zinc-blende ZnS in No. 216, Pb-on-Zn substitution by DD-RSH-CAM → Pb–S nearest-neighbour bond length for charge +2 2.48 Å, off-centre displacement of the Pb atom at charge +2 0.05 Å, Pb–S nearest-neighbour bond length for charge +1 2.59 Å, off-centre displacement of the Pb atom at charge +1 0.04 Å, Pb–S nearest-neighbour bond length for charge 0 2.68 Å, off-centre displacement of the Pb atom at charge 0 0.23 Å